Crystal & Symmetry & Theory & Remark & Result \\
\hline
ZrSiC2 & P63mc & r2SCAN & - & direction-averaged hole mass mh (harmonic mean) 0.292 m_0; G_VRH 50.49 GPa; Hill Young's modulus EH 137.4 GPa; second-order elastic constant C11 277.0 GPa; second-order elastic constant C12 91.35 GPa \\
Cd1 Mg2 O4 Zn1 & P-4m2 & PBEsol & doubtful & direction-averaged hole mass mh (harmonic mean) 0.707 m_0 \\
Bi1 S3 Sc1 & P2₁/m & WC & - & direction-averaged hole mass mh (harmonic mean) 0.618 m_0 \\
As1 Cd1 Ga1 Se1 & R3m & MVS & - & direction-averaged hole mass mh (harmonic mean) 0.228 m_0 \\